Computed values

Calculations on an O atom (neighbours Ga at 1.84 Å (which has 4 O), Zn at 1.89 Å (4 O), In at 2.20 Å (5 O)) in low-density amorphous structure of InGaZnO4 at 5.24 grams per cubic centimetre (defect-free, melt-quenched sample 4, broadened by 1 eV, energy scale aligned to the experimental peak of ZnO) with LAK with a full core hole on r2SCAN geometries (remark: such values missed their lab check; a learned potential made the glass) yield an O K-edge onset energy (σ = 0.25 Mb) of 531.54 eV, a center of mass of the O K-edge XAS spectrum between 528 and 548 eV of 538.28 eV, a 1st peak energy in O K-XANES (of 3 peaks) of 534.9 eV, an O K-edge XAS peak position (peak 2 of 3) of 537.1 eV and an O K-edge XAS peak energy E_peak (3rd of 3) of 540.9 eV.